r2SCAN predicts that F6IrK(11-20) (space group R-3m, no. 166) (slab thickness = 15.2 Å) has an E_surf of 0.11 J m-2.
r2SCAN predicts that I3InSn(11-20) (space group R-3, no. 148) (slab thickness = 8.0 Å) has an E_surf of 0.09 J m-2.
r2SCAN gives CoGeU(010) (space group Pnma, no. 62) (slab thickness = 4.3 Å) (remark: doubtful: it includes the strain energy of another functional's geometry) an E_surf of 1.48 J m-2.
r2SCAN gives the (001) surface of USb (space group Fm-3m) (9.1 Å film) (remark: doubtful: the cell isn't fully relaxed) an E_surf of 0.81 J m-2.
MACE-MPA-0 (machine-learned potential) gives In2IrSr(001) (space group Cmcm, no. 63) (slab thickness = 12.1 Å) an E_surf of 0.75 J m-2.
MACE-MPA-0 (machine-learned potential) predicts that Al6CuRu3(010) (space group Amm2, no. 38) (slab thickness = 4.3 Å) has an E_surf of 1.55 J m-2.
PBEsol gives Al3Zr2(110) (space group P4/m, no. 83) (slab thickness = 18.7 Å) an E_surf of 2.26 J m-2.
PBEsol+U gives Li2NiO2(0001) (space group P-3m1, no. 164) (slab thickness = 9.9 Å) an E_surf of 0.56 J m-2.
MACE-MPA-0 (machine-learned potential) gives Ag2Bi2Sr(100) (space group P4/nmm, no. 129) (slab thickness = 9.5 Å) an E_surf of 0.42 J m-2.
Tersoff (force field) predicts that the (110) surface of Si2C (space group I41/amd) (8.0 Å film) has an E_surf of 2.62 J m-2.
PET-MAD-S 1.6 (machine-learned potential) predicts that the (100) surface of Tl4InBr5 (space group I4/m) (20.7 Å film) has an E_surf of 0.11 J m-2.
r²SCAN+SOC predicts that RuSi3Sr(100) (space group I4mm, no. 107) (slab thickness = 4.2 Å) (remark: doubtful: it includes the strain energy of another functional's geometry) has an E_surf of 1.12 J m-2.
HISS gives InN3ScY(001) (space group P4/nmm, no. 129) (slab thickness = 13.9 Å) (remark: doubtful: it includes the strain energy of another functional's geometry) an E_surf of 0.90 J m-2.
PBEsol predicts that AuCaGaIn(100) (space group C2/m, no. 12) (slab thickness = 15.6 Å) has an E_surf of 0.80 J m-2.
r2SCAN predicts that the (110) surface of Pd4Ag (space group Immm) (9.0 Å film) has an E_surf of 1.40 J m-2.
HSE06 gives the (100) surface of ScPd5Ag2 (space group I4/mmm) (9.9 Å film) (remark: doubtful: it includes the strain energy of another functional's geometry) an E_surf of 1.37 J m-2.